DFT results

At the r²SCAN on HSE06 geometries level, Co on Si's site in diamond cubic Si [Fd-3m] (charge -1, spin 1, about Cs symmetry, nucleus: Si with 4 Si at 2.34 to 2.36 Å, 5.93 Å from the atom with the most spin) (remark: the isotropic part lacks core polarization) shows an isotropic ²⁹Si hyperfine coupling a of -10.6 MHz and an axial ²⁹Si hyperfine coupling b (A∥ = a + 2b) of -1.27 MHz. According to r²SCAN+rVV10, a C atom (bonded to H, O and 2 C) of intact adsorbed iPrOH on bare α-Al$_2$O$_3$ (0001) substrate (at a coverage of 0.73/nm²) has a bond length C-H of 1.09 Å, a bond length C-O of 1.48 Å, a bond length C-C of 1.51 Å and a height above the adsorbate-free surface's top heavy atom of 3.2 Å. According to PBEsol on r²SCAN geometries, Mn migration by the interstitial mechanism in Ta2N [P-31m] (remark: not checked against measurements) has a migration barrier (within the (001) plane) of 1.03 eV, a migration barrier (in all three dimensions) of 1.40 eV, a solution energy at the highest saddle (against bulk Mn) of 6.15 eV, an energy of the true interstitial above the lowest form, where it takes a host atom's site of 0.00 eV and a migration barrier as a true interstitial, never resting on a host atom's site of 1.03 eV. According to CCSD(T)//ωB97X-D3(BJ), the electron-impact fragmentation of SiOCl$_2$ gas into the cation SiCl$_2$⁺ and the atomic anion O⁻ (remark: not checked against measurements) has a thermochemical threshold energy at 0 K of 13.70 eV. According to HSE06 on r²SCAN+rVV10 geometries, a freestanding ZrO$_2$ membrane with (110) faces and 8 cation layers, derived from the monoclinic P21/c polymorph (clean film held at -1.5% biaxial lattice strain) (remark: this method missed its lab check; the k-mesh can miss a band edge) has an ionisation energy (from the bulk band edge, mean of both faces) of 6.85 eV. According to DFT (r2SCAN), interstitial Si (Si$_{i}$) in LaSi$_2$ (lanthanum disilicide) [I4$_1$/amd] (lowest-energy non-dumbbell interstitial found, in an open site) has a relaxation volume (96-site supercell) of 23.9 Å³ and a Bader charge of the interstitial Si atom of -0.61 e. At the PBEsol + dilute-defect thermodynamics level, Ni$_5$Al$_3$ [Cmmm] (Ni-rich by 0.2 at.%, lattice parameter a smaller than b) (remark: the same calculation in r2SCAN missed its lab check on diffusion in compounds) shows an effective activation energy at 300 °C of diffusion by the Al vacancy, formation plus migration (along b) of 3.38 eV, an effective activation energy at 300 °C of diffusion by the Ni vacancy, formation plus migration (along b) of 2.57 eV and an effective activation energy at 300 °C of diffusion by the Ni interstitial, formation plus migration (along b) of 3.98 eV. According to DD-PBE0 on HSE06 geometries, a Mg–vacancy defect pair (Mg$_{Si}$–V$_{C}$) in 4H-carborundum (4H polytype, charge +1, spin 1/2, on the hexagonal site of Si and the quasi-cubic site of C, about C1 symmetry, nucleus: Si with 4 C at 1.86 to 1.89 Å, 1.86 Å from the atom with the most spin) has a net spin on the atom (in its Voronoi cell) of 0.002 electrons. According to TASK on r²SCAN+rVV10 geometries, the 2H polytype of MoSe$_2$ (P63/mmc) with tantalum replacing 12.5% of the molybdenum (2.0×10²¹ dopant atoms per cm³) (bulk layered compound, periodic impurities in the neutral charge state, lattice vectors from r2SCAN+rVV10 before doping, SOC off) (remark: not checked against measurements) has a Fermi level below the valence band edge (undoped host with as many holes in rigid bands) of 0.478 eV and a density of states at the Fermi level (undoped host with as many holes in rigid bands) of 1.4e+22 per eV per cm³. According to PW6B95-D3(BJ)//ωB97X-D3(BJ), a ligand-transfer intermediate in the gas-phase reaction Rh(CH$_2$CHCH$_2$)$_3$ + Al(CH$_3$)$_2$Cl → Rh(CH$_2$CHCH$_2$)$_2$Cl + Al(CH$_2$CHCH$_2$)(CH$_3$)$_2$ (singlet, both breaking and forming bonds present) (remark: not checked against measurements) has an enthalpy at 298 K relative to the separated reactants of -43.5 kJ/mol. At the ωB97M-V//ωB97X-D3(BJ) level, the gas-phase dissociation AsH2(NHMe)⁺ → AsH(NHMe) + H⁺ (remark: not checked against measurements) shows a dissociation energy at 0 K of 8.10 eV. At the transition-state theory with Eckart tunneling on PW6B95-D3(BJ)//ωB97X-D3(BJ) level, the gas-phase reaction Ti(N(CH3)2)4 + SiH(NH2)3 → TiH(N(CH3)2)3 + Si(NH2)3(N(CH3)2) (second reactant: a molecular model of a hydride on nitride; surface modeled: silicon nitride) (remark: not checked against measurements) shows a log10 of the rate constant in cm³ molecule⁻¹ s⁻¹ (100 °C, high-pressure limit) of -23.8, a log10 of the rate constant in cm³ molecule⁻¹ s⁻¹ (200 °C, high-pressure limit) of -22.2, a log10 of the rate constant in cm³ molecule⁻¹ s⁻¹ (300 °C, high-pressure limit) of -21.1 and a log10 of the rate constant in cm³ molecule⁻¹ s⁻¹ (400 °C, high-pressure limit) of -20.3. At the PBE0-D3(BJ) level, gaseous Ru(iPr-amd)2 (iPr-amd: N,N'-diisopropylacetamidinato) shows a shortest Ru-N distance (centre to ligand) of 2.071 Å, a longest Ru-N distance (centre to ligand) of 2.082 Å, an intrinsic atomic orbital charge on the central Ru of 0.68 e and a Bader charge on the central Ru of 0.98 e. At the DFT (r2SCAN) level, an O atom (bonded to 3 In and 1 Zn; 3.17 Å from the defect) at an O vacancy holding one H (charge +1; as H on metal; the missing O was bonded to 3 In; nearest metals In at 2.0 Å, In at 2.2 Å, In at 2.3 Å, Ga at 3.2 Å and Zn at 3.6 Å) in amorphous InGaZnO4 of low density (4.75 g/cm³) (remark: such values missed their lab check; a learned potential made the glass) shows a quadrupole coupling C_Q of ¹⁷O of 2.65 MHz and a field-gradient asymmetry η of 0.42. According to harmonic transition-state theory on rev-vdW-DF2, Al(CH$_3$)F(ads) → Al(CH$_3$)(ads) + F(ads) on the W(110) surface (remark: this method missed its lab check on barriers) has a log10 of the forward rate constant in s⁻¹ (200 °C) of 8.5, a log10 of the forward rate constant in s⁻¹ (300 °C) of 9.3, a log10 of the forward rate constant in s⁻¹ (400 °C) of 9.9 and a log10 of the backward rate constant in s⁻¹ (300 °C, per site at unit coverages) of 10.8. At the scalar-relativistic CCSD(T) level, a pair of neutral Cr atoms in vacuum (lowest electronic state found, head-on collision, vs. center-of-mass energy) (remark: not checked against measurements) shows a distance of closest approach (at 30 eV) of 1.072 Å, a distance of closest approach (at 100 eV) of 0.871 Å, a distance of closest approach (at 300 eV) of 0.686 Å, a distance of closest approach (at 1000 eV) of 0.507 Å and a distance of closest approach (at 3000 eV) of 0.3417 Å.